crystal; case; method; remark; result
amorphous Si3N4, surface groups: 4.3 NH2/nm² + 4.3 NH/nm²; "reaction [C5H7O2]* + Ru(EtCp)(dmpd) → dmpd* + [C5H7O2]Ru(EtCp) (Ru(EtCp)(dmpd) = (2,4-dimethylpentadienyl)(ethylcyclopentadienyl)ruthenium) at a full inhibitor layer of acetylacetone (enol) (bound by Hacac + NH2* → C5H7O2* + NH3; 3.4 per nm²), surface cell area 1.16 nm²"; HSE06-D3(BJ)//r2SCAN+rVV10; "not checked against measurements; a structure isn't fully relaxed; from a constrained structure, not a true saddle; its edge-sharing tetrahedra may be unusually reactive; one patch of a glass that a learned potential made; the slab has a lower form"; "apparent barrier (transition state vs. separated reactants) 7.80 eV; activation barrier from the adsorbed state 8.55 eV"
SiOCH model surface of methylated a-SiO2 (2.8 Si-CH3/nm², 1.4 OH/nm²); "reaction [C2H3O2]* + Ru(EtCp)(dmpd) → dmpd* + [C2H3O2]Ru(EtCp) (Ru(EtCp)(dmpd) = (2,4-dimethylpentadienyl)(ethylcyclopentadienyl)ruthenium) at a full inhibitor layer of acetic acid (bound by AcOH + OH* → C2H3O2* + H2O; 0.7 per nm²), surface cell area 1.45 nm²"; r2SCAN+rVV10; "not checked against measurements; a higher saddle may lie on the way; from a constrained structure, not a true saddle; one patch of a glass that a learned potential made; the slab may have a lower form"; "apparent barrier (transition state vs. separated reactants) 3.39 eV; activation barrier from the adsorbed state 4.06 eV"
clean Ru(0001); "reaction Ru(dmpd)2 → C14H21Ru* + H* (by C-H scission; Ru(dmpd)2 = bis(2,4-dimethylpentadienyl)ruthenium), surface cell area 1.01 nm²"; rev-vdW-DF2//r2SCAN+rVV10; "r2SCAN+rVV10 missed its lab check on barriers; crowded by its periodic images"; apparent barrier (transition state vs. separated reactants) -2.96 eV
bare TiN(100) surface; "reaction [C2F3O2]* + Ru(tmm)(CO)3 → [C2F3O2]Ru(tmm)(CO)2* + CO (Ru(tmm)(CO)3 = tricarbonyl(trimethylenemethane)ruthenium) at a full inhibitor layer of CF3COOH (bound by CF3COOH → C2O2F3* + ½ H2; 5.6 per nm²), less one molecule per cell,, surface cell area 1.78 nm²"; rev-vdW-DF2//r2SCAN+rVV10; "not checked against measurements; from a constrained structure, not a true saddle"; apparent barrier (transition state vs. separated reactants) 5.09 eV
a-Al2O3 with an OH site density of 7.2 sites/nm²; "reaction O-H* + HfCl4 → O-HfCl3* + HCl at a full inhibitor layer of aniline (bound by aniline + OH* → C6H6N* + H2O; 4.5 per nm²), less one molecule per cell,, surface cell area 1.11 nm²"; optB88-vdW//r2SCAN+rVV10; "not checked against measurements; a higher saddle may lie on the way; from a constrained structure, not a true saddle; one patch of a glass that a learned potential made; the slab has a lower form"; "apparent barrier (transition state vs. separated reactants) -0.37 eV; activation barrier from the adsorbed state 0.99 eV; ΔE‡ shift of the TS level by the inhibitor (inhibited − uninhibited, best site on each) 1.15 eV"
clean W(110); "reaction Ta(NMe2)5 → Ta(NMe2)4* + NMe2* (Ta(NMe2)5 = pentakis(dimethylamido)tantalum) at a full inhibitor layer of aniline (bound by aniline → C6H6N* + ½ H2; 2.0 per nm²), less one molecule per cell,, surface cell area 1.48 nm²"; r2SCAN+rVV10; "not checked against measurements; a lower path may exist"; "apparent barrier (transition state vs. separated reactants) -0.36 eV; activation barrier from the adsorbed state 0.90 eV; ΔE‡ shift of the TS level by the inhibitor (inhibited − uninhibited, best site on each) 2.18 eV"
amorphous HfO2 with 6.7 OH per nm²; "reaction Hf(NMe2)4 → HfC8H24N4(H)* (in which the surface's O-H bond parts, with what it took from the surface in brackets; Hf(NMe2)4 = tetrakis(dimethylamido)hafnium) at a full inhibitor layer of trimethoxy(phenyl)silane (bound by SiPh(OMe)3 + H* → SiC8H11O2* + CH4O; 2.5 per nm²), less one molecule per cell,, 1.19 nm² cell"; ωB97M-V//r2SCAN+rVV10; "not checked against measurements; one patch of a glass that a learned potential made; the reference layer relaxed to a lower form"; "apparent barrier (transition state vs. separated reactants) -0.56 eV; activation barrier from the adsorbed state 0.55 eV; ΔE‡ shift of the TS level by the inhibitor (inhibited − uninhibited, best site on each) 2.09 eV"
clean Mo(110); "reaction Mo(NtBu)2(NMe2)2 → Mo(NtBu)2(NMe2)* + NMe2* (Mo(NtBu)2(NMe2)2 = bis(tert-butylimido)bis(dimethylamido)molybdenum) at a full inhibitor layer of acetylacetone (enol) (bound by Hacac → C5H7O2* + ½ H2; 3.3 per nm²), less one molecule per cell,, surface cell area 1.54 nm²"; optB88-vdW//r2SCAN+rVV10; not checked against measurements; "apparent barrier (transition state vs. separated reactants) 0.78 eV; activation barrier from the adsorbed state 1.91 eV; ΔE‡ shift of the TS level by the inhibitor (inhibited − uninhibited, best site on each) 4.80 eV"